Computed values

When a pair made of substitutional Ge on the Ga site and the F interstitial (Ge_Ga–F_i) in gallium nitride (GaN) (charge +1, spin 1/2, about C1 symmetry, nucleus: Ga with 4 N at 1.89 to 1.95 Å, 1.89 Å from the atom with the most spin) is calculated with r²SCAN on HSE06 geometries (remark: this charge is never the stable one), the quadrupole coupling eQVzz/h of ⁶⁹Ga is 17.7 MHz and the net spin on the atom (in its Voronoi cell) is -0.005 electrons.
We ran DD-PBE0 on HSE06 geometries on substitutional vanadium on the Ga site in monoclinic indium gallium zinc oxide (InGaZnO4) [P2/m, monoclinic] (Ga and Zn ordered in rows, charge 0, spin 1, about Cs symmetry, nucleus: Ga with 5 O at 1.87 to 2.15 Å, 3.09 Å from the atom with the most spin) and found that its quadrupole coupling eQVzz/h of ⁶⁹Ga is 8.18 MHz and its net spin on the atom (in its Voronoi cell) is 0.006 electrons.
We ran r²SCAN on HSE06 geometries on a pair made of substitutional Be on the Ga site and a Ga monovacancy (Be_Ga–V_Ga) in beta-Ga2O3 [C2/m, monoclinic] (charge -1, spin 1/2, on the Ga site with 4 O at a mean 1.84 Å and the Ga site with 6 O at a mean 2.00 Å, about C1 symmetry, nucleus: Ga with 5 O at 1.87 to 1.99 Å, part of the defect, 3.3 Å from the atom with the most spin) (remark: this charge is never the stable one; the ground state is unsure; the sign means little, as η is near 1) and found that its quadrupole coupling eQVzz/h of ⁶⁹Ga is 29.9 MHz.